HSE06 run on orthorhombic Cu2CdSiSe4 (Pmn2_1) finished: volume = 22.8 Å³ per atom